We ran PBEsol on HSE06 geometries on an N vacancy (charge +1; 0.6 Å into the GaN from the interface; nearest its centre are O at 0.1 Å, Si at 1.8 Å and Ga at 2.1 Å) in a stack of SiO₂ layer on the (11̄00) surface of GaN (remark: atoms' shifts narrowly missed their lab check; one small model of the interface; atoms move off their sites) and found that its defect-induced initial-state O 1s core-level shift for one atom 2.9 Å from the defect center is 0.69 eV, its defect-induced initial-state Ga 2p core-level shift for one atom 3.0 Å from the defect center is 0.96 eV, its defect-induced initial-state N 1s core-level shift for one atom 3.1 Å from the defect center is 0.55 eV, its defect-induced N 1s core-level binding energy shift (initial-state approximation, mean of 2 atoms at 3.2 Å from the defect centre, lower-valued of 2 groups there) is 0.55 eV, its initial-state ΔBE(N 1s) due to the defect (avg. of 2 atoms, higher ΔBE of 2 site types 3.2 Å from defect center) is 0.64 eV and its defect-induced N 1s core-level binding energy shift (initial-state approximation, mean of 2 atoms at 3.3 Å from the defect centre, lower-valued of 2 groups there) is 0.56 eV.
We ran PBEsol on HSE06 geometries on an O dangling bond (backed by one Si) (charge 0; spin moment 1 μB; 4.2 Å into the amorphous SiO2 from the interface; nearest its centre are O at 0.0 Å, Si at 1.6 Å and Si at 1.6 Å) in a stack of SiO₂/Si(111) interface (remark: atoms' shifts narrowly missed their lab check; one small model of the interface; atoms move off their sites; the defect has rebonded away from its first site) and found that its defect-induced initial-state O 1s core-level shift for one atom 0.0 Å from the defect center is 0.15 eV, its defect-induced Si 2p core-level binding energy shift (initial-state approximation, single atom at 1.6 Å from the defect centre, lower-valued of 2 groups there) is 0.33 eV, its change in Si 2p binding energy on introducing the defect (initial-state model, single atom, higher in value of 2 kinds of site 1.6 Å from the defect centre) is 0.48 eV, its defect-induced initial-state O 1s core-level shift for one atom 2.6 Å from the defect center is -0.02 eV, its defect-induced O 1s core-level binding energy shift (initial-state approximation, mean of 2 atoms at 2.7 Å from the defect centre, lower-valued of 2 groups there) is 0.04 eV and its change in O 1s binding energy on introducing the defect (initial-state model, single atom, higher in value of 2 kinds of site 2.7 Å from the defect centre) is 0.12 eV.